First-principles data

With LAK on r2SCAN geometries, we obtain for a Zn atom (bonded to 4 O; 3.96 Å from the defect) at an O vacancy holding one H (charge -1; as H on metal; the missing O was bonded to 2 In, 1 Ga and 1 Zn; nearest metals Zn at 1.7 Å, Ga at 1.7 Å, In at 2.0 Å, In at 2.3 Å and Zn at 3.2 Å) in amorphous InGaZnO4 (cooled at 3 K/ps) (remark: such values missed their lab check; a learned potential made the glass; it may ionize in a larger cell; metals trap two of the electrons, and in HSE06 such forms are almost never as stable as charge +1) a quadrupole coupling C_Q of ⁶⁷Zn of -20.9 MHz.

With r²SCAN, we obtain for a Zn atom (bonded to 4 O; 2.32 Å from the defect) at interstitial H (charge +1; as a hydroxyl; nearest metals Zn at 2.3 Å, Zn at 2.5 Å, In at 2.7 Å, Ga at 2.9 Å and Ga at 3.0 Å) in non-crystalline In–Ga–Zn oxide with [In]:[Ga]:[Zn] = 2:2:1 (remark: such values missed their lab check; a learned potential made the glass; includes a lasting rearrangement of the glass) a quadrupole coupling C_Q of ⁶⁷Zn of -20.2 MHz and a field-gradient asymmetry η of 0.33.

Calculations on a Zn atom (bonded to 4 O; 3.39 Å from the defect) at an O vacancy (charge 0; the missing O was bonded to 1 Ga and 2 Zn; nearest metals Ga at 1.6 Å, Zn at 1.7 Å, Zn at 1.7 Å, Zn at 3.0 Å and Zn at 3.2 Å) in amorphous In-Ga-Zn oxide (In:Ga:Zn = 5:1:3) with LAK on r2SCAN geometries (remark: such values missed their lab check; a learned potential made the glass) yield a quadrupole coupling C_Q of ⁶⁷Zn of 13.9 MHz.

Calculations on a Zn atom (bonded to 4 O; 3.15 Å from the defect) at an O vacancy (charge +2; the missing O was bonded to 2 In and 2 Zn; nearest metals Zn at 2.3 Å, In at 2.4 Å, Zn at 2.5 Å, In at 2.6 Å and Zn at 3.0 Å) in non-crystalline In–Ga–Zn oxide with [In]:[Ga]:[Zn] = 5:1:6 with r²SCAN (remark: such values missed their lab check; a learned potential made the glass) yield a quadrupole coupling C_Q of ⁶⁷Zn of 28.3 MHz and a field-gradient asymmetry η of 0.67.

With r²SCAN, we obtain for a Zn atom (bonded to 4 O; 3.08 Å from the defect) at an O vacancy (charge +2; the missing O was bonded to 1 In and 2 Ga; nearest metals In at 2.0 Å, Ga at 2.6 Å, Ga at 2.7 Å, Zn at 3.1 Å and Zn at 3.3 Å) in non-crystalline In–Ga–Zn oxide with [In]:[Ga]:[Zn] = 2:1:1 (remark: such values missed their lab check; a learned potential made the glass) a quadrupole coupling C_Q of ⁶⁷Zn of 22.5 MHz and a field-gradient asymmetry η of 0.82.

With HSE06 on r2SCAN geometries, we obtain for a Zn atom (bonded to 4 O; 2.69 Å from the defect) (the lower in coupling of 2 such) at an O vacancy holding one H (charge +1; as H on metal; the missing O was bonded to 2 In and 1 Zn; nearest metals Zn at 1.8 Å, In at 2.1 Å, Zn at 2.7 Å, In at 2.7 Å and Zn at 2.9 Å) in amorphous indium zinc oxide with an atomic In:Zn ratio of 1:3 (remark: such values missed their lab check; a learned potential made the glass; includes a lasting rearrangement of the glass) a quadrupole coupling C_Q of ⁶⁷Zn of -24.8 MHz.

Calculations on a Zn atom (neighbours O at 1.87, 1.89 and 1.90 Å; nearest metal Zn at 2.70 Å; 2.41 Å from the defect) at an O vacancy (charge +2; the missing O was bonded to 1 In, 1 Ga and 2 Zn; nearest metals Zn at 2.4 Å, In at 2.4 Å, Zn at 2.6 Å, Ga at 2.8 Å and Ga at 3.6 Å) in amorphous In-Ga-Zn oxide (In:Ga:Zn = 1:1:2) with r²SCAN (remark: such values missed their lab check; a learned potential made the glass; includes a lasting rearrangement of the glass) yield a quadrupole coupling C_Q of ⁶⁷Zn of 52.2 MHz and a field-gradient asymmetry η of 0.26.

Calculations on a Zn atom (neighbours O at 1.91, 1.96, 1.96 and 2.15 Å; nearest metal Zn at 2.87 Å; 2.56 Å from the defect) at interstitial H (charge +1; as a hydroxyl; nearest metals Zn at 2.5 Å, Zn at 2.5 Å, Zn at 2.6 Å, Zn at 2.7 Å and Ga at 3.2 Å) in non-crystalline In–Ga–Zn oxide with [In]:[Ga]:[Zn] = 1:1:4 with LAK on r2SCAN geometries (remark: such values missed their lab check; a learned potential made the glass) yield a quadrupole coupling C_Q of ⁶⁷Zn of -21.9 MHz and a field-gradient asymmetry η of 0.87.

With LAK on r2SCAN geometries, we obtain for a Zn atom (neighbours O at 1.87, 1.92, 2.08 and 2.44 Å; nearest metal Ga at 3.10 Å; 2.49 Å from the defect) at an O vacancy (charge +2; the missing O was bonded to 1 In, 2 Ga and 1 Zn; nearest metals Ga at 2.4 Å, Zn at 2.5 Å, In at 2.5 Å, Ga at 2.8 Å and Ga at 3.6 Å) in non-crystalline In–Ga–Zn oxide with [In]:[Ga]:[Zn] = 1:2:1 (remark: such values missed their lab check; a learned potential made the glass; the sign means little, as η is near 1) a quadrupole coupling C_Q of ⁶⁷Zn of 37.8 MHz and a field-gradient asymmetry η of 0.99.

Calculations on a Zn atom (bonded to 4 O; 3.53 Å from the defect) at interstitial H (charge -1; as H on metal; nearest metals Zn at 1.7 Å, In at 1.9 Å, Zn at 2.5 Å, Zn at 3.2 Å and In at 3.3 Å) in amorphous In-Zn oxide (In:Zn = 1:1) with LAK on r2SCAN geometries (remark: such values missed their lab check; a learned potential made the glass; usually not the lowest form at this charge) yield a quadrupole coupling C_Q of ⁶⁷Zn of -22.7 MHz.

With HSE06 on r2SCAN geometries, we obtain for a Zn atom (bonded to 4 O; 3.39 Å from the defect) at an O vacancy holding two H (charge +2; as one H on metal and a hydroxyl; the missing O was bonded to 3 Ga; nearest metals Ga at 1.6 Å, Ga at 2.0 Å, Ga at 2.7 Å, Ga at 3.4 Å and Ga at 3.4 Å) in amorphous gallium zinc oxide with an atomic Ga:Zn ratio of 2:1 (remark: such values missed their lab check; a learned potential made the glass; includes a lasting rearrangement of the glass) a quadrupole coupling C_Q of ⁶⁷Zn of -16.2 MHz.

Calculations on a Zn atom (bonded to 4 O; 2.93 Å from the defect) at interstitial H (charge -1; as H on metal; nearest metals In at 1.8 Å, In at 1.9 Å, Zn at 2.9 Å, In at 3.0 Å and Zn at 3.4 Å) in amorphous indium zinc oxide with an atomic In:Zn ratio of 2:1 with r²SCAN (remark: such values missed their lab check; a learned potential made the glass; usually not the lowest form at this charge) yield a quadrupole coupling C_Q of ⁶⁷Zn of -16.9 MHz and a field-gradient asymmetry η of 0.54.